First-principles data

crystal; space group; case; method; remark; result
BaSi (barium monosilicide); #62; (010)-oriented surface, 10.2 Å thick film; HSE06; doubtful: it includes the strain energy of another functional's geometry; surface energy 0.55 J/m²
HgZn3SeTe3; Amm2; neutral Zn vacancy (next to 2 Se and 2 Te), 32-atom cell, from the pure elements; HSE06; doubtful: it includes the strain energy of another functional's geometry; formation energy 2.64 eV
Ba2Sr2PBr5; #71; -; MACE-MPA-0+D3(BJ) (machine-learned potential); -; formation energy -2.18 eV per atom
SnSi9; #82; neutral silicon interstitial (Si_i), 30-atom supercell; rVV10; doubtful; net spin moment of the cell 0.002 μB
Hf4InC2Sb; -; (11-20)-oriented film, roughly 8 angstroms thick, using the ordered phase's crystallographic axes, outermost antimony atoms replaced by arsenic; r2SCAN; -; work function 3.66 eV
ZrTiAs2; #160; (11-20)-oriented surface, 3.7 Å thick film; r2SCAN; -; density of states within about 0.2 eV of the Fermi level 0.666 states/eV per atom
Ba5Ga2Al3Sn; #187; -; HSE06; -; "density of states within about 0.4 eV of the Fermi level 0.301 states/eV per atom; shear modulus (Hill average) 24.30 GPa; Young's modulus (Hill average) 58.52 GPa; elastic constant C11 67.58 GPa; elastic constant C12 15.60 GPa; elastic constant C13 16.01 GPa"
Cu3SbS4; P-43m; -; AM05; -; density of states within about 0.4 eV of the Fermi level 0.351 states/eV per atom
Mg2Nb2O7; #2; neutral magnesium on the niobium site (MgNb) (6-fold site), 44-atom simulation cell, with respect to the elemental phases; mBEEF; doubtful: it includes the strain energy of another functional's geometry; formation energy 7.79 eV
Rb2HfF6 (rubidium hexafluorohafnate); #164; -; OFR2; -; computed smallest direct gap 7.442 eV
MoGeSi; P4/nmm; (100) surface, 5.1 Å film; PBEsol+DMFT; -; computed band gap 0.00 eV
Ca3MgF8; #71; -; PBE0; -; computed band gap 9.65 eV
MgZnS2; #8; -; PBEsol; -; formation energy -1.10 eV per atom
hexagonal zirconium monoxide; -; antimony-on-zirconium substitution (SbZr) (6-fold site), with 5.56% antimony; r²SCAN+SOC; -; density of states within about 0.4 eV of the Fermi level 0.108 states/eV per atom
Ta5NbMo6; #71; neutral niobium on the tantalum site (NbTa) (site 2 of 3), 24-atom supercell; r²SCAN+SOC; -; density of states within about 0.4 eV of the Fermi level 0.724 states/eV per atom
Ge7Si3C4; Cm; neutral Ge interstitial, 42-atom cell, from the pure elements; HSE06; doubtful: it includes the strain energy of another functional's geometry; formation energy 2.18 eV